At the rev-vdW-DF2 level, the band of the bend of OH bonded to Si (mixed with the Si-O stretch of OH bonded to Si; the lower in wavenumber of 2 such; 3 modes per cell) at the reacting site before the step O-MoOCl3* + H → O-MoOCl2* + HCl (earlier: MoOCl4 binds at O-H and loses Cl as HCl) on Q³ α-cristobalite SiO2(101) surface (4.9 SiOH nm⁻²) (1.6 nm² cell) (remark: such values missed their lab check in r2SCAN+rVV10) shows an intensity-weighted mean harmonic frequency of 862 1/cm.